First-principles data

| formula | space group | theory | result |
|---|---|---|---|
| GaCuPtNi | Pmmm, no. 47 | r2SCAN | colour parameter L* 82; a* 2; color parameter b* 3; chroma (C*ab) 4 |
| Sr2NiGa | R3m | r2SCAN+rVV10 | plasma frequency 3.84 eV; root-mean-square Fermi velocity 4.50 ×10⁵ m/s; ρλ 16.1 ×10⁻¹⁶ Ω m²; lowest free-carrier plasma energy 2.86 eV; maximum Drude plasma frequency 4.25 eV; resistivity scaling figure of merit ρλ for the best axis 13.6 ×10⁻¹⁶ Ω m² |
| Ga3PdCa3 | C2/m, no. 12 | r2SCAN | unscreened Drude ħω_p 2.73 eV; lowest unscreened intraband plasma energy over electric-field directions 1.99 eV; ħω of the lowest plasmon 12.25 eV; plasmonic figure of merit −ε′/ε″ at 633 nm 0.54; absorptance averaged over the solar spectrum in the opaque limit 39 %; T_lum (film thickness 10 nm) 34 % |
| CeNiB4 | I4/mmm | r2SCAN | B 2p orbital occupancy per atom 2.4; B 2p-band center vs. EF (occupied states) -4.56 eV |
| SnCs2As2Te6 | P-3, no. 147 | r2SCAN+rVV10 | calculated direct band gap 0.63 eV; bandgap calculated with spin–orbit coupling (SOC) 0.47 eV |
| PtRh2Ni | P4/mmm, no. 123 | r2SCAN | DOS at EF with SOC 1.01 per eV per atom; cohesive energy with SOC 5.09 eV/atom |
| Pd8Mg2Sb | Immm, no. 71 | r2SCAN | Pd 4d orbital occupancy per atom 9.5; Pd 4d-band center vs. EF (occupied states) -2.67 eV; Sb 5s orbital occupancy per atom 1.5; Sb 5s-band center vs. EF (occupied states) -10.37 eV; Sb 5p orbital occupancy per atom 3.2; Sb 5p-band center vs. EF (occupied states) -4.54 eV |
| KMg4As3 | R-3m | r2SCAN+rVV10 | energy spacing of the two uppermost valence bands 0.00 eV |